DFT results

ZrSiC$_2$ [No. 156], at 7.5 GPa
functional: DSH
calculated E$_g$^dir: 1.307 eV

Nb$_2$WMo$_2$ [No. 139]
functional: DFT (PBEsol)
lowest zone-center optical phonon frequency (negative if imaginary): 108.6 cm⁻¹
300 K lattice-scattering resistivity in the basal plane: 4.652 uOhm cm
phonon contribution to the c-axis resistivity at 300 K: 5.869 uOhm cm
dimensionless electron–phonon coupling λ$_{el}$-ph: 0.283
electronic mean free path at T = 300 K: 15.87 nm

RbPS$_2$ [No. 9]
functional: r2SCAN meta-GGA
remark: doubtful
conduction-band effective mass: 1.68 m_e

ScInS$_2$ [No. 166]
functional: DFT (PBEsol)
incompressibility: 55 GPa

Y$_3$Au$_2$Ga [No. 123]
functional: HSE12s+SOC
c$_{33}$: 123.4 GPa
c$_{44}$: 46.66 GPa
VRH Poisson's ratio: 0.289
longitudinal wave speed c$_L$ in a polycrystal: 3.899 km s⁻¹
transverse sound velocity v$_t$ of the polycrystalline aggregate: 2.122 km s⁻¹
Debye temperature from elastic constants: 247.3 K

TaO [No. 166], at 16 GPa
functional: vdW-DF3-opt1
lowest zone-center optical phonon frequency (negative if imaginary): 242.8 cm⁻¹

HfTi$_2$O$_6$ [No. 5]
functional: r2SCAN meta-GGA
remark: doubtful: two programs disagree under PBEsol
formation energy from the elements: -3.4 eV/atom

SrMgGa3 [I-4m2]
functional: revTPSS
volume per atom: 22 Å³/atom

HfV2C2 [R-3m]
functional: AM05
formation energy from the elements: -0.6 eV/atom

BaPbLu$_4$O$_8$ [No. 38], under biaxial strain of +3% in the (001) plane, other dimensions fixed
functional: r2SCAN meta-GGA
calculated E$_g$^dir: 3.278 eV

BaBi$_2$O$_4$ [No. 166]
functional: revM06
calculated E$_g$^dir: 5.180 eV

Co$_2$HfSi$_2$ [No. 139], +1.5% biaxial strain parallel to (100)
functional: r²SCAN+SOC
N(E) within ~0.2 eV of E$_F$: 0.424 states/eV per atom
strain energy: 6.683 meV atom⁻¹
average in-plane normal stress (+ tensile, − compressive): 5.382 GPa